| crystal | system | theory | remark | result |
|---|---|---|---|---|
| clean tungsten (110) surface | isopropoxodimethylaluminium adsorbed on a full inhibitor layer of aniline (bound by aniline → C6H6N* + ½ H2; 2.7 per nm²), surface cell area 1.48 nm² | transition-state theory on r2SCAN+rVV10 | not checked against measurements; with estimated vibrations | Arrhenius activation energy of molecular desorption (250 °C) 1.36 eV; log10 of the prefactor of molecular desorption in s⁻¹ (250 °C) 19.9; log10 of the rate constant of molecular desorption in s⁻¹ (150 °C) 3.6; log10 of the rate constant of molecular desorption in s⁻¹ (250 °C) 6.8; log10 of the rate constant of molecular desorption in s⁻¹ (350 °C) 8.9 |
| pristine TiN(100) | Mo(CO)6 adsorbed on a full inhibitor layer of methanesulfonic acid (bound by MeSO3H → CH3SO3* + ½ H2; 5.6 per nm²), less one molecule per cell,, surface cell area 1.78 nm² | transition-state theory on r2SCAN+rVV10 | not checked against measurements; with estimated vibrations | Arrhenius activation energy of molecular desorption (250 °C) 0.74 eV; log10 of the prefactor of molecular desorption in s⁻¹ (250 °C) 16.4; log10 of the rate constant of molecular desorption in s⁻¹ (150 °C) 7.6; log10 of the rate constant of molecular desorption in s⁻¹ (250 °C) 9.3; log10 of the rate constant of molecular desorption in s⁻¹ (350 °C) 10.4 |
| bare amorphous HfO2 substrate | (1-ethyl-1,4-cyclohexadiene)(ethylbenzene)ruthenium adsorbed, surface cell area 1.19 nm² | transition-state theory on rev-vdW-DF2//r2SCAN+rVV10 | this method missed its lab check on desorption; one patch of a glass that a learned potential made | Arrhenius activation energy of molecular desorption (250 °C) 1.31 eV; log10 of the rate constant of molecular desorption in s⁻¹ (150 °C) 3.0; log10 of the rate constant of molecular desorption in s⁻¹ (250 °C) 6.0; log10 of the rate constant of molecular desorption in s⁻¹ (350 °C) 8.0; log10 of the rate constant of molecular desorption in s⁻¹ (450 °C) 9.4 |
| methyl-functionalized amorphous SiO2 (model of SiOCH) with 2.8 Si-CH3/nm² and 1.4 OH/nm² | (1,3-cyclohexadiene)(methylcyclopentadienyl)iridium adsorbed, surface cell area 1.45 nm² | transition-state theory on r2SCAN+rVV10 | not checked against measurements; one patch of a glass that a learned potential made; the slab may have a lower form | Arrhenius activation energy of molecular desorption (250 °C) 0.69 eV; log10 of the prefactor of molecular desorption in s⁻¹ (250 °C) 17.8; log10 of the rate constant of molecular desorption in s⁻¹ (150 °C) 9.6; log10 of the rate constant of molecular desorption in s⁻¹ (250 °C) 11.1; log10 of the rate constant of molecular desorption in s⁻¹ (350 °C) 12.2; log10 of the rate constant of molecular desorption in s⁻¹ (450 °C) 12.9 |
| amorphous RuO2 film on Ru(0001) bearing 3.8 OH/nm² (model of the native oxide on Ru) | tricarbonyl(1,3-cyclohexadiene)ruthenium adsorbed, surface cell area 1.57 nm² | transition-state theory on rev-vdW-DF2//r2SCAN+rVV10 | not checked against measurements; a lower, reacted state exists; its electronic state is in doubt; one patch of a glass that a learned potential made | Arrhenius activation energy of molecular desorption (250 °C) 0.69 eV; log10 of the rate constant of molecular desorption in s⁻¹ (150 °C) 9.6; log10 of the rate constant of molecular desorption in s⁻¹ (250 °C) 11.2; log10 of the rate constant of molecular desorption in s⁻¹ (350 °C) 12.3; log10 of the rate constant of molecular desorption in s⁻¹ (450 °C) 13.0 |
| clean distorted cubic-phase TaN(100) | MoCl5 adsorbed on a full inhibitor layer of (dimethylamino)trimethylsilane (bound by SiMe3(NMe2) → SiC5H14N* + ½ H2; 1.9 per nm²), less one molecule per cell,, surface cell area 1.54 nm² | transition-state theory on optB88-vdW//r2SCAN+rVV10 | not checked against measurements; its electronic state is in doubt; the ideal slab's distortion is peculiar to this cell; with estimated vibrations | Arrhenius activation energy of molecular desorption (400 °C) 6.96 eV; log10 of the rate constant of molecular desorption in s⁻¹ (250 °C) -47.5; log10 of the rate constant of molecular desorption in s⁻¹ (400 °C) -32.5; log10 of the rate constant of molecular desorption in s⁻¹ (550 °C) -23.0 |
| amorphous WO3 with 4.1 OH per nm² (a model of tungsten's native oxide), carrying the product of O-H* + Mo(cht)(CO)3 → O-Mo(CO)3(cht·H)* | H2 adsorbed, surface cell area 1.46 nm² | transition-state theory on rev-vdW-DF2//r2SCAN+rVV10 | not checked against measurements; one patch of a glass that a learned potential made; the precursor's own reaction is doubtful | Arrhenius activation energy of molecular desorption (250 °C) 0.01 eV; log10 of the rate constant of molecular desorption in s⁻¹ (150 °C) 12.3; log10 of the rate constant of molecular desorption in s⁻¹ (250 °C) 12.3; log10 of the rate constant of molecular desorption in s⁻¹ (350 °C) 12.3; log10 of the rate constant of molecular desorption in s⁻¹ (450 °C) 12.3 |
| bare Co(0001) | bis(cyclopentadienyl)dimethylhafnium adsorbed, 0.84 nm² cell | transition-state theory on optB88-vdW//r2SCAN+rVV10 | not checked against measurements | Arrhenius activation energy of molecular desorption (250 °C) 1.01 eV; log10 of the rate constant of molecular desorption in s⁻¹ (150 °C) 6.5; log10 of the rate constant of molecular desorption in s⁻¹ (250 °C) 8.8; log10 of the rate constant of molecular desorption in s⁻¹ (350 °C) 10.4; log10 of the rate constant of molecular desorption in s⁻¹ (450 °C) 11.5 |
| clean ruthenium (0001) surface | (cyclopentadienyl)tris(dimethylamido)hafnium adsorbed on a full inhibitor layer of butyl(dimethylamino)dimethylsilane (bound by SiMe2(nBu)(NMe2) → SiC8H20N* + ½ H2; 1.9 per nm²), surface cell area 1.57 nm² | transition-state theory on r2SCAN+rVV10 | not checked against measurements; with estimated vibrations | Arrhenius activation energy of molecular desorption (250 °C) 0.66 eV; log10 of the prefactor of molecular desorption in s⁻¹ (250 °C) 19.1; log10 of the rate constant of molecular desorption in s⁻¹ (150 °C) 11.2; log10 of the rate constant of molecular desorption in s⁻¹ (250 °C) 12.7 |
| amorphous MoO3 with 4.1 × 10¹⁴ OH/cm² (model of Mo native oxide) | (2,4-dimethylpentadienyl)(ethylcyclopentadienyl)ruthenium adsorbed, surface cell area 1.46 nm² | transition-state theory on optB88-vdW//r2SCAN+rVV10 | not checked against measurements; an electron probably moves on adsorption; its electronic state is in doubt; one patch of a glass that a learned potential made; the adsorbed molecule is an ion | Arrhenius activation energy of molecular desorption (250 °C) 1.65 eV; log10 of the rate constant of molecular desorption in s⁻¹ (150 °C) -2.2; log10 of the rate constant of molecular desorption in s⁻¹ (250 °C) 1.6; log10 of the rate constant of molecular desorption in s⁻¹ (350 °C) 4.1; log10 of the rate constant of molecular desorption in s⁻¹ (450 °C) 6.0 |
| bare Cu(111) | HfCl4 adsorbed on a full inhibitor layer of diethyl disulfide (bound by Et2S2 → 2 C2H5S*; 2.7 per nm²), less one molecule per cell,, 1.48 nm² cell | transition-state theory on rev-vdW-DF2//r2SCAN+rVV10 | not checked against measurements; the inhibitors move aside, over an unknown barrier; the reference layer relaxed to a lower form; with estimated vibrations | Arrhenius activation energy of molecular desorption (250 °C) 1.47 eV; log10 of the rate constant of molecular desorption in s⁻¹ (150 °C) -0.7; log10 of the rate constant of molecular desorption in s⁻¹ (250 °C) 2.7; log10 of the rate constant of molecular desorption in s⁻¹ (350 °C) 5.0 |